With DFT (PBEsol), we obtain for Fe2Pt4Pd3 [C2/m] an average volume per atom of 14 Å³ per atom. Calculations on orthorhombic Sc2Si3 [Fdd2] with DFT (r2SCAN) yield an average volume per atom of 17 Å³ per atom.